{"formula": "BSe", "case": "two-dimensional (2D) nanosheet, 180°-twisted bilayer, Se-on-Se stacking", "xc": "r²SCAN+rVV10", "ionization energy [eV]": 5.8}
{"formula": "SiP", "case": "two-dimensional (2D) nanosheet, bilayer, 0° twist, P atop P", "xc": "vdW-DF3-opt2", "ionization energy [eV]": 5.9}